Simulation summary

At the PBEsol on HSE06 geometries level, vanadium (V, which isn't a vacancy) on Si's site next to interstitial C in 4H-SiC (space group P63mc) (4H polytype, charge 0, spin 1/2, on the quasi-cubic site of Si, about Cs symmetry, nucleus: Si with 4 C at 1.86 to 1.90 Å, 2.96 Å from the atom with the most spin, mean of 2 alike) (remark: the isotropic part lacks core polarization) shows an A_iso(²⁹Si) of -29.6 MHz and a ²⁹Si anisotropic HFCC A_aniso (A∥ = A_iso + 2A_aniso) of -2.04 MHz.